| Formula | Space group | Case | Theory | Remark | Result |
|---|---|---|---|---|---|
| nickel tin antimonide (Ni₂SnSb) | P6̄m2 | - | MS1 | - | N(E) within ~0.2 eV of EF 0.466 states/eV per atom; average Fermi velocity 6.946 10⁵ m/s |
| La2Pt2SiGe3 | Amm2 | -1.5% uniaxial strain along [001] | r²SCAN | - | N(E) within ~0.2 eV of EF 0.334 states/eV per atom; σ (uniaxial, tension positive) -1.941 GPa |
| Zr6SiP2 | P-62m | - | PBEsol | - | N(E) within ~0.2 eV of EF 0.335 states/eV per atom |
| SrZnO2 | P4/mmm | - | PBEsol+SOC | - | N(E) within ~0.2 eV of EF 0.090 states/eV per atom |
| lead tin zinc telluride (PbSnZn₂Te₄) | C2/m | in the unit cell of CdSnZn₂Te₄ | HSE06 | - | N(E) within ~0.2 eV of EF 0.159 states/eV per atom |
| gold copper tin telluride (Au₂CuSnTe₄) | I4̄2m | - | optB88-vdW | - | N(E) within ~0.2 eV of EF 0.445 states/eV per atom |
| intermetallic Cd₂Al | Immm | - | LDA | - | N(E) within ~0.2 eV of EF 0.329 states/eV per atom; average Fermi velocity 12.63 10⁵ m/s |
| yttrium nickel indium germanide (Y₂Ni₃InGe₄) | P4̄m2 | - | vdW-DF-cx | doubtful | N(E) within ~0.2 eV of EF 0.339 states/eV per atom |
| Al₄N₂PSb | Cm | in the unit cell of Ga₄N₂PSb | vdW-DF-cx | - | N(E) within ~0.2 eV of EF 0.234 states/eV per atom |
| HfV4Mo | Cmmm | - | r2SCAN+rVV10 | - | N(E) within ~0.2 eV of EF 1.142 states/eV per atom |
| LaPtPb2Si | I4mm | -1.2% uniaxial strain along [110] | HSE12 | - | N(E) within ~0.2 eV of EF 0.236 states/eV per atom |
| PtNi3Si2 | P-6m2 | at 3 GPa | HSE06 | - | N(E) within ~0.2 eV of EF 0.332 states/eV per atom |
| ScGeSbSe4 | R3m | - | LDA | - | N(E) within ~0.2 eV of EF 0.089 states/eV per atom |
| 1T-VSe₂ | - | at a pressure of 1.5 GPa | rVV10 | - | N(E) within ~0.2 eV of EF 0.546 states/eV per atom; average Fermi velocity 3.060 10⁵ m/s; spin polarisation of the electronic states near the Fermi level 1.41 %; largest on-site spin moment 0.761 μ_B |
| intermetallic NbVRu₃Pb₂ | R3m | - | TPSS | - | N(E) within ~0.2 eV of EF 0.101 states/eV per atom |
| calcium iridium aluminum oxide (Ca₂IrAlO₆) | C2/m | - | LDA | doubtful: the cells may be in different spin or electronic states, so their differences needn't come from the stated change | N(E) within ~0.2 eV of EF 0.633 states/eV per atom |
| intermetallic La₄RuZn₃ | Pmm2 | - | HSEsol | - | N(E) within ~0.2 eV of EF 0.761 states/eV per atom |
| intermetallic TiCo₃Al₅ | Imm2 | in the unit cell of TiPt₃Al₅ | WC | - | N(E) within ~0.2 eV of EF 0.850 states/eV per atom |
| CaLaInSn | Amm2 | - | SG4 | - | N(E) within ~0.2 eV of EF 0.634 states/eV per atom; average Fermi velocity 3.038 10⁵ m/s |
| Hf5P4 | I4/m | - | r²SCAN | - | N(E) within ~0.2 eV of EF 0.507 states/eV per atom |
| LaY₂RhPd₂Si₃ | Amm2 | - | mBEEF | - | N(E) within ~0.2 eV of EF 0.395 states/eV per atom |
| intermetallic Au₂CuSn₄ | C2/m | at a pressure of 1 GPa | LDA | - | N(E) within ~0.2 eV of EF 0.322 states/eV per atom |
| rhodium rhenium arsenide (Rh₃ReAs₄) | Pm | - | r2SCAN+SOC | - | N(E) within ~0.2 eV of EF 0.486 states/eV per atom |
| intermetallic Ca₂Li₄Zn₃Ga | P4̄m2 | in the unit cell of Ca₂Au₄Zn₃Ga | TASK | doubtful | N(E) within ~0.2 eV of EF 0.425 states/eV per atom |